Simulation summary

formula	space group	system	method	formation energy [eV per atom]	experiment
B2Pa	#191	nonmagnetic calculation	DFT-r2SCAN	-0.69	-
HgTe2Tl2	#14	-	r2SCAN+rVV10	-0.24	-
AuBa5Bi2	#140	-	DFT-PBE	-0.75	-
Fe4F13	R-3m	-	r2SCAN+U	-2.45	-
CrFO	#156	-	r2SCAN+rVV10	-2.58	-
Na4Se4Sn	#114	-	DFT-PBE	-0.93	-
Ca2TeI2	P-3m1	-	r2SCAN+rVV10	-1.88	-
TlAg3O3	P21/c	-	DFT-r2SCAN	-0.33	-
BBaLiO3	#14	-	DFT-r2SCAN	-2.83	-
rutile tin dioxide	#136	-	DFT-HSE06	-1.69	formation enthalpy = -580.7 kJ/mol (tetragonal, 298 K)
beryllium pyrophosphate	#12	-	r2SCAN+rVV10	-2.64	-
GaIn2Mg	#129	-	DFT-PBE	-0.05	-
lithium orthothiostannate	#15	-	DFT-r2SCAN	-1.14	-
AlHTe	#31	-	DFT-HSE06	-0.31	-
CsF6Pb2Tl	#225	-	DFT-PBE	-2.27	-
Na2FeScO4	P2/m	-	r2SCAN+U	-2.48	-